Simulation summary

Crystal	Space group	Case	Method	Remark	Result
wurtzite GaN	-	v(Ga)-P(N) associate, charge -3, atom: N with 3 Ga at 1.84 to 1.85 Å, 2.2 Å from the defect	r2SCAN	-	ground-state q_Bader(N) -1.59 e; defect-induced change in the Bader charge on nitrogen 0.02 e
bare AlN(10-10)	-	N atom (in C2H6N; bonded to 2 C, and to Al of the surface) of reacted W(NtBu)2(NMe2)2 (split into C10H24N3W (on Al and N) and C2H6N (on Al)), coverage 0.59 per nm²	r2SCAN on r2SCAN+rVV10 geometries	other products may be lower	Bader atomic charge q(N) in the electronic ground state -1.45 e; N Bader charge (core-hole state, incl. hole charge) -1.29 e; number of electrons gained by the adsorbate on core-hole formation from Bader analysis, which overestimates the charge transfer 0.16
h-BN	No. 194	v(N)-Be(B) associate, at the measured lattice, charge -2, atom: N with 2 B at 1.40 to 1.41 Å and 1 Be at 1.60 Å, 1.6 Å from the defect	r2SCAN	-	ground-state q_Bader(N) -2.25 e; defect-induced change in the Bader charge on nitrogen -0.03 e
Mo3Si	Pm-3n	N trapped at a vacancy of Si, N next to 4 Mo, one Mo atom moved from its own site to a site of Si	r2SCAN	-	Bader charge on N -1.28 e; Bader atomic volume of nitrogen 9.8 Å3
hydroxylated monoclinic HfO2 (-111) facet with 2.3 terminal OH and 2.3 μ-OH groups per nm²	-	N atom (in C16H40N4Ta; bonded to C and Ta) of reacted Ta(NtBu)(NEt2)3 (turned into C16H40N4Ta (with H from the slab, on O)), coverage 0.57 per nm²	r2SCAN on r2SCAN+rVV10 geometries	other products may be lower	Bader atomic charge q(N) in the electronic ground state -1.27 e; N Bader charge (core-hole state, incl. hole charge) -1.15 e; number of electrons gained by the adsorbate on core-hole formation from Bader analysis, which overestimates the charge transfer 0.13
β-Si3N4	P63/m	Hf on Si's site next to P on Si's site, charge -1	r2SCAN	-	N Bader charge (one atom, 1.1 Å from the defect center) -2.11 e; N Bader charge (one atom, 1.9 Å from the defect center) -2.18 e; mean Bader charge per atom for 2 N atoms lying 2.2 Å from the defect center -2.24 e; Si Bader charge (one atom, 2.8 Å from the defect center) 3.09 e; mean Bader charge per atom for 2 Si atoms lying 3.0 Å from the defect center 3.08 e; mean Bader charge per atom for 2 Si atoms lying 3.2 Å from the defect center 3.08 e
a-Ta2O5 (4.7 OH/nm²)	-	N atom (bonded to 2 C and Si, and to Ta of the surface) of intact adsorbed SiMe3(NMe2), coverage 0.79 per nm²	r2SCAN on r2SCAN+rVV10 geometries	one small patch, and a learned potential made the glass; the surface is metastable, as it has a lower form; at best metastable, as a reacted form is lower	Bader atomic charge q(N) in the electronic ground state -1.48 e; N Bader charge (core-hole state, incl. hole charge) -1.31 e; number of electrons gained by the adsorbate on core-hole formation from Bader analysis, which overestimates the charge transfer 0.16
bare Si0.5Ge0.5(100) slab with surface dimers buckled in a p(2 × 2) pattern	-	N atom (bonded to 2 C and Hf, and to Si of the surface) of intact adsorbed HfCp(NMe2)3, coverage 0.82 per nm²	r2SCAN on r2SCAN+rVV10 geometries	one random arrangement of the alloy; partly dissociated, with a bond stretched by over 18%; at best metastable, as a reacted form is lower	Bader atomic charge q(N) in the electronic ground state -1.48 e; N Bader charge (core-hole state, incl. hole charge) -1.32 e; number of electrons gained by the adsorbate on core-hole formation from Bader analysis, which overestimates the charge transfer 0.22